DFT results

Calculations on a Ti5Si3/Si(111) stack, with segregated Ir with r2SCAN with HSE06 band edges (remark: this method failed its lab check) yield an electron injection barrier of 0.39 eV and a hole injection barrier of 0.73 eV.

Calculations on an Ir2Si/c-BN(001) stack with r2SCAN with HSE06 band edges (remark: this method failed its lab check) yield an electron injection barrier of 3.29 eV and a hole injection barrier of 2.49 eV.